Simulation summary

With r2SCAN, we obtain for F at an interstitial site in low-density amorphous InGaZnO₄, ρ = 4.75 g cm⁻³ (q = -1, fluoride, d(F–Zn) = 2.02 Å, d(F–In) = 2.17 Å) (remark: a learned potential made the glass) a highest harmonic vibrational frequency of the defect atoms (host fixed) of 394 cm-1 and a QTAIM charge of that F atom of -0.80 e.